First-principles data

Crystal, Symmetry, Case, Method, Remark, Result
hexagonal HfNb₃N₄, P-6m2, -0.75% biaxial strain in the (10-10) plane, DFT (PBEsol), -, DOS within ~0.2 eV of E_F 0.185 states/eV per atom; strain energy E_s 2.838 meV/atom; mean in-plane stress σ_∥ (positive = tensile) -5.402 GPa
InB4N5, R3m, -, DFT (PBEsol), -, mean atomic volume 8 Å³ per atom
rhombohedral chromium sesquiselenide, R-3, -, optB86b-vdW, doubtful, DOS within ~0.2 eV of E_F 0.175 states/eV per atom; spin polarization near the Fermi level 98.59 %
orthorhombic Au₂SO₄ (aurous sulfate), Fddd, -, DFT (LDA), doubtful: it includes the strain energy of another functional's geometry, formation energy per atom -0.8 eV per atom
tetragonal Zr₂Ge₂PCl, P4mm, -, rev-vdW-DF2, -, computed bandgap energy 0.0 eV
orthorhombic PbGeO₂, Cmc2₁, on the lattice of SnGeO2, HSE06@PBE, -, computed bandgap energy 2.3 eV
tetragonal CaSe₂, I4/mmm, "+3% uniaxial strain along [001], other dimensions held", PBE+D3(BJ), -, "strain energy E_s 2.575 meV/atom; σ (uniaxial, tension positive) 1.062 GPa"
monoclinic Hf₂ZrTiO₈, P2/m, +1.5% uniaxial strain along [001], DFT (PBEsol), doubtful, electron effective mass m* 1.49 m_0